First-principles data

When the reaction O-Co(C5H5)* + H2O → O-Co(OH)* + CpH (co-reactant's ligand exchange; following O-H* + CoCp2 → O-Co(C5H5)* + CpH; the grafted Co is bonded to one O and one OH of the surface) on hydroxylated α-cristobalite SiO2(101) with 4.9 single silanols per nm² (lateral cell area of 1.63 nm²) is calculated with rev-vdW-DF2//r2SCAN+rVV10 (remark: r2SCAN+rVV10 missed its lab check on barriers; a spin crossing wasn't calculated; its electronic state is in doubt; the reference surface isn't in its lowest form; the reference surface relaxed to a lower form), the activation energy from the adsorbed state is 1.69 eV and the energetic span δE, max(Ej − Ei) with state j after state i, desorption included is 2.12 eV.
When the reaction Si-O + H2O → Si-OH + H-O of one molecule with one Si-O bond in La2Si2O7 in non-crystalline form (one reaction site chosen for a low transition state: 1.59 Å bond, attacked Si 4-fold coordinated by O, leaving O linked to 1 Si and 2 La, making angles of 105° and 141° with the bond) is calculated with rev-vdW-DF2 on r2SCAN+rVV10 geometries (remark: barely checked against measurements; a learned potential made the glass; other bonds change too; probably about 0.2 eV too low, to judge by coupled cluster on molecules; the search is unsure in glasses with a metal; includes the molecule's move from another atom, where it may react more easily; the attacked bond doesn't fully break; a higher saddle may lie on the way), the Ea (from the molecule's lowest state next to the bond) is 0.72 eV.
When the etch step (*Si)(*SiH)SiCl2 + HCl(g) → (*SiH)SiCl3 + *SiH (HCl breaking the Si-Si back bond; once the site has reacted with 1 HCl) on slab of Si(110) whose top-layer atoms are each capped with one H (1.25 nm² slab model) is calculated with HSE06-D3(BJ)//r2SCAN+rVV10 with a CCSD(T) cluster correction (remark: r2SCAN+rVV10 missed its lab check on barriers), the activation energy from the adsorbed state is 2.01 eV, the ETS (relative to separated reactants) is 1.79 eV and the backward activation energy Ea,b is 3.72 eV.
We ran optB88-vdW//r2SCAN+rVV10 on the reaction Hthd → thd* + H* (by O-H scission, opening one of the surface's Si-N bonds; Hthd = 2,2,6,6-tetramethyl-3,5-heptanedione (enol)) on amorphous Si3N4, surface groups: 4.3 NH2/nm² + 4.3 NH/nm² (slab cell with a surface area of 2.33 nm²) (remark: r2SCAN+rVV10 missed its lab check on barriers; its edge-sharing tetrahedra may be unusually reactive; one patch of a glass that a learned potential made; the slab has a lower form) and found that its activation barrier from the adsorbed state is 0.52 eV and its apparent activation energy relative to the separated reactants is -0.51 eV.
We ran r2SCAN+rVV10 on the reaction SiH2Cl2(g) → SiHCl2* + H* (dissociative adsorption) at the two atoms of one dimer (bare Ge and bare Ge) on bare Ge(001)-(2×1) surface, biaxial strain −1.5% (lateral cell area of 2.48 nm²) (remark: this method missed its lab check on barriers) and found that its activation energy from the adsorbed state is 0.52 eV, its TS energy vs. separated reactants is 0.09 eV, its ΔE‡_rev is 1.76 eV and its effective energy barrier (largest climb from any state to any later state on the path) is 0.52 eV.
We ran ωB97M-V//r2SCAN+rVV10 on the ligand transfer O* + TiF4 → O-TiF3* + F*, which hands F to a top Hf atom (originally bonded to 5 O) on clean surface of amorphous HfO2 (A = 1.19 nm² per surface cell) (remark: not checked against measurements; a higher saddle may lie on the way; a ligand has nearly transferred in the adsorbed state; one patch of a glass that a learned potential made) and found that its activation energy from the adsorbed state is 1.03 eV.
We ran rev-vdW-DF2//r2SCAN+rVV10 on the reaction SiH2(g) + Cl* → SiH2Cl* (insertion in a surface bond) at a surface Ge atom next to Ge on Cl-covered Si(001)-2×1 (2.36 nm² cell) (remark: not checked against measurements; a lower path may exist) and found that its activation energy from the adsorbed state is 0.04 eV and its ΔE‡_rev is 1.28 eV.
When the reaction C3H9OSi* + H* → C3H10OSi at a full inhibitor layer of (dimethylamino)trimethylsilane (bound by SiMe3(NMe2) + H* → SiC3H9* + C2H7N; 2.7 per nm²) on amorphous MoO3 surface bearing 4.1 OH groups per square nanometer, a model of the native oxide on Mo metal (slab cell with a surface area of 1.46 nm²) is calculated with ωB97M-V//r2SCAN+rVV10 (remark: r2SCAN+rVV10 missed its lab check on layers' densities and losses; an approximate top, which may be no true saddle; one patch of a glass that a learned potential made), the activation energy is 1.12 eV.
We ran HSE06-D3(BJ)//r2SCAN+rVV10 on the ligand transfer F* + TiCl4 → Cl* + TiFCl3, which hands Cl to the added Hf atom (originally bonded to 6 F) on HfF4(100) slab with one more HfF4 unit (A = 1.52 nm² per surface cell) (remark: r2SCAN+rVV10 missed its lab check on barriers; a higher saddle may lie on the way) and found that its activation energy from the adsorbed state is 0.07 eV, its ETS relative to the separated reactants is -0.97 eV, its reverse reaction barrier with the products still adsorbed is 0.08 eV and its highest overall barrier between any state and a later state, with the desorption step counted is 1.09 eV.
We ran HSE06-D3(BJ)//r2SCAN+rVV10 on the reaction Si-H* + HfCl4 → Si-Cl* + HfHCl3 on 4H-SiC(0001) surface with each outermost Si atom capped by a single H (slab cell with a surface area of 0.98 nm²) (remark: r2SCAN+rVV10 missed its lab check on barriers; on the hexagonally stacked one of this polytype's two terraces) and found that its activation barrier from the adsorbed state is 1.45 eV and its apparent activation energy relative to the separated reactants is 0.92 eV.
We ran ωB97M-V//r2SCAN+rVV10 on the reaction H2(g) + CH3* → H* + CH4(g) (exchange with a surface group; the molecule's H atom bonds to the surface group's C atom, and the rest of the molecule stays on the surface) at a surface Ga atom on otherwise clean GaAs(110) surface (H* on an As next to the site, 1.35 nm² cell) (remark: not checked against measurements) and found that its activation energy from the adsorbed state is 1.70 eV, its TS energy vs. separated reactants is 1.58 eV, its reverse activation barrier measured from the adsorbed final state is 1.82 eV and its energetic span δE, max(Ej − Ei) with state j after state i, desorption included is 1.70 eV.
When the reaction Ru(C6H6)(chd) → C12H13Ru* + H* (by C-H scission; Ru(C6H6)(chd) = (benzene)(1,3-cyclohexadiene)ruthenium) on pristine Ru(0001) (slab cell with a surface area of 1.01 nm²) is calculated with RPBE//r2SCAN+rVV10 (remark: r2SCAN+rVV10 missed its lab check on barriers; crowded by its periodic images; the adsorbed molecule has a nearly broken bond), the activation barrier from the adsorbed state is 0.35 eV.